First-principles data

HSE predicts that Zn5I2O12 [R3] has a calculated least direct gap of 2.68 eV and a calculated band gap with spin-orbit coupling of 2.60 eV.
r²SCAN gives CsCu2VSe4(010) surface [Ama2] an ionization energy of 3.97 eV.
r²SCAN gives Ta6NiOs(210) surface [Pm-3] (spin-unpolarized) a surface energy of 3.07 J/m2.
RPBE predicts that the (011) surface of Pt8AlSnGe6 [Pm] (slab: large) has an adsorption energy of CO by RPBE of -0.72 eV.
r²SCAN predicts that TbNiP [P6_3/mmc] has a volume of 16.9 Å³/atom.
HSE predicts that Tl2ZnSiS4 [I-4] has a calculated least direct gap of 3.05 eV.
r²SCAN+U gives NiV2O6 [C2/m] a bulk modulus of 65 GPa.
r²SCAN predicts that arsenopyrite-type CoSb2(100) surface (spin-unpolarized) has a work function of 4.63 eV.
GGA-PBEsol predicts that the (001) surface of CaScHf2ON3 [P4/nmm] has a work function of 2.81 eV.
HSE06 with spin-orbit coupling predicts that KNa5As2 [Immm] has a calculated band gap of 0.28 eV.
r²SCAN predicts that Nb3WIr2Pt6(10-1) surface [C2] has a surface energy of 2.16 J/m2.
r²SCAN predicts that Li2HfN2(0001) surface [P-3m1] has a surface energy of 0.52 J/m2.
r²SCAN+U predicts that NiTi11O24 [P2] has a volume of 10.1 Å³/atom.
r²SCAN gives Ti18O17N13 [Amm2] a net magnetic moment of 0.00 μB/atom.
r²SCAN gives Sm3NiAlO7 [P6_3] a volume of 12.7 Å³/atom.
r²SCAN+rVV10 gives NaSnP [P6_3mc] a density of 3.81 g/cm³, an energy above competing phases of -40 meV/atom and a cohesive energy of 3.11 eV/atom.